DFT results

Calculations on Ti6SeO5 in P-62m (-1% biaxial strain in the (10-10) plane) with GFN1-xTB (tight binding) yield a cell volume per atom of 11.4 Å³ per atom.

Calculations on Ti6In2N in P4/mmm with MACE-MPA-0 (machine-learned potential) yield a lowest zone-center optical phonon frequency (negative if imaginary) of 103.4 cm-1.

With HSE, we obtain for K2AuF in R-3m (on the lattice of Rb2AuF) a theoretical minimum direct band gap of 3.080 eV.

Calculations on N2S3O in Cc (at 2 GPa) with HSE06+D3(BJ) yield a theoretical E_gap of 3.00 eV.

Calculations on GaAl3N3P in Cm with HSE (remark: without LO-TO splitting) yield an ω_max(Γ) of 667 cm-1.

With PET-MAD-S 1.6 (machine-learned potential), we obtain for ordered NbGa0.5Al1.5 in R-3m (on the lattice of Hf2GaAl3) a lowest zone-center optical phonon frequency (negative if imaginary) of 80.04 cm-1.

Calculations on AuInS2 in R-3m (+2% uniaxial strain along [0001]) with r²SCAN yield a theoretical E_gap of 1.09 eV.

Calculations on Co2Sn3Pb in Fmm2 with r²SCAN yield a DOS within ~0.4 eV of E_F of 0.575 states/eV per atom and a maximum phonon frequency at Γ (simulation cell) of 205.8 cm-1.